DFT results

- thermal ALD of MoSi2 on Si-terminated tetragonal MoSi2(112) from MoF6, then SiH3CH3, doses: 10 Pa for 2 s then 100 Pa for 10 s, with 5 s purges: a mean-field microkinetic model on r2SCAN+rVV10//rev-vdW-DF2 (worse than guessing on published processes) (remark: this model missed its lab check; some by-products' volatility is assumed; saturation is unsure, as dense layers rebuild the surface; self-limited growth, off the film's composition; the amount may depend on the film's assumed reach) net number of Mo atoms deposited per unit area per cycle at 300 °C 2.4 atoms/nm², net number of Si atoms deposited per unit area per cycle at 300 °C 1.5 atoms/nm²
- three-reactant thermal ALD of molybdenum on the Mo(110) facet, with a MoI4 dose, then a NH3 dose, then a H2 dose, doses: 10 Pa for 2 s then 100 Pa for 10 s then 100 Pa for 10 s, with 5 s purges: a mean-field microkinetic model on r2SCAN+rVV10//rev-vdW-DF2 (worse than guessing on published processes) (remark: this model missed its lab check; unlimited, CVD-like growth from an endless supply of gas, with solid MoN favoured) net number of Mo atoms deposited per unit area per cycle at 400 °C 1.4 atoms/nm²
- thermal ALD of Mo3Si on Si-terminated Mo3Si(110) using MoF5 and then Si3H8, doses: 10 Pa for 2 s then 100 Pa for 10 s, with 5 s purges: a mean-field microkinetic model on rev-vdW-DF2 (worse than guessing on published processes) (remark: this model missed its lab check; growth from the precursor alone may be false; some by-products' volatility is assumed; saturation is unsure, as dense layers rebuild the surface; by-products leave only because the model's crowding weakens their binding; self-limited growth, off the film's composition; the amount may depend on the film's assumed reach) net number of Mo atoms deposited per unit area per cycle at 200 °C 8.2 atoms/nm², net number of Si atoms deposited per unit area per cycle at 200 °C 16 atoms/nm², net number of Mo atoms deposited per unit area per cycle at 300 °C 15 atoms/nm², net number of Si atoms deposited per unit area per cycle at 300 °C 31 atoms/nm², net number of Mo atoms deposited per unit area per cycle at 400 °C 20 atoms/nm², net number of Si atoms deposited per unit area per cycle at 400 °C 39 atoms/nm²